First-principles data

Task: estimate the r2SCAN result for a (001)-oriented surface of orthorhombic NaBH4 (space group Pnma, no. 62).
Answer: specific surface energy 0.14 J/m²